clean molybdenum (110) versus OH-terminated amorphous TiO2 (4.1 OH/nm²), initial uptake of MoO2Cl2 after the inhibitor butanal (100 Pa; a full layer wherever it stays), precursor gas at 10 Pa | transition-state theory on rev-vdW-DF2//r2SCAN+rVV10 (no better than guessing on published processes) (remark: this method missed its lab check on sticking probabilities; first steps on ideal surfaces, not a film's selectivity; one patch of a glass that a learned potential made; this approach missed its lab check on selectivity; uptake on Mo(110) is rough; uptake on TiO2 is rough) | base-10 logarithm of the uptake rate on Mo(110) relative to TiO2 at 250 °C: -13.5 | base-10 logarithm of the uptake rate on Mo(110) relative to TiO2 at 400 °C: -11.2